With r²SCAN+rVV10, we obtain for LiEuP [P6_3/mmc] a formation energy per atom of -1.18 eV atom⁻¹.
With DFT (r2SCAN), we obtain for RhSbP [P21/c] a formation energy per atom of -0.63 eV atom⁻¹.
Calculations on CsAu2Sb [I4_1/amd] with DFT (r2SCAN) yield a formation energy per atom of -0.37 eV atom⁻¹.
With DFT (r2SCAN), we obtain for Er2O2(CN2) [P-3m1] a formation energy per atom of -2.45 eV atom⁻¹.